Simulation summary

phonons alone in r2SCAN, at 300 K gives hexagonal Zr3BeSiB4 in P-6 (spin-orbit: if heavy) a phonon-limited resistivity at 300 K in r2SCAN, with any correction for spin-orbit coupling of 12.74 μΩ cm and a mean free path of electrons at 300 K in r2SCAN, with any correction for spin-orbit coupling of 28.5 nm.

r2SCAN+U predicts that monoclinic BiRuO4 in P2_1/c has a density of 8.17 g/cm³ and an energy above competing phases of 10 meV/atom.

r2SCAN+rVV10 gives monoclinic KAl2GeAs in P2/m a magnetic moment of 0.00 μB per atom.

r2SCAN+rVV10 gives tetragonal Nb2MoSb2AsTe4 (211) in I-42m (remark: may be polar) a surface energy of 1.05 J/m².